Substitutional Ga on the As site at the As core of a Lomer dislocation in GaAs (space group F-43m, No. 216) (Burgers vector 1/2⟨110⟩, line along ⟨110⟩, glide plane (001), core structure: 5/7 ring, one defect per 16.0 Å of line) was studied in r2SCAN (remark: this method missed its lab check in Si; may be much too strong, as the cell's other dislocations add to the shear; the crystal between the cell's cores is strongly sheared), where its binding energy to the dislocation (positive if they attract, charge 0) equals 1.03 eV.
Sn on Si's site at the Si core of the Lomer edge dislocation in SiC (space group F-43m) (Burgers vector 1/2⟨110⟩, line along ⟨110⟩, glide plane (001), core structure: 5/7 ring, one defect per 12.3 Å of line) was studied in r2SCAN (remark: this method missed its lab check in Si; the crystal between the cell's cores is strongly sheared), where its binding energy to the dislocation (positive if they attract, Fermi level 0.34 eV above the valence band) equals 1.45 eV and its binding energy to the dislocation (positive if they attract, Fermi level 1.66 eV above the valence band) equals 1.45 eV.
Germanium replacing carbon at the Frank partial dislocation bordering an inserted extra plane in C (space group Fd-3m, No. 227) (Burgers vector 1/3⟨111⟩, line along ⟨110⟩, fault plane (111), core structure: 5/7 ring, with every atom fourfold, one defect per 10.1 Å of line) was studied in dielectric-dependent r2SCAN hybrid on r2SCAN geometries (remark: the same calculation in r2SCAN missed its lab check in Si), where its binding energy to the dislocation (positive if they attract, charge 0) equals 4.04 eV.
Within r2SCAN, Tl on Si's site at the 90° Shockley partial in Si (space group Fd-3m) (Burgers vector 1/6⟨112⟩, line along ⟨110⟩, glide plane (111), core structure: glide set, with the single-period reconstruction, one defect per 15.4 Å of line) (remark: this method missed its lab check) is found to have a binding energy to the dislocation (positive if they attract, charge -1) of 0.75 eV, a binding energy to the dislocation (positive if they attract, charge +1) of 0.84 eV and a binding energy to the dislocation (positive if they attract, charge 0) of 0.72 eV.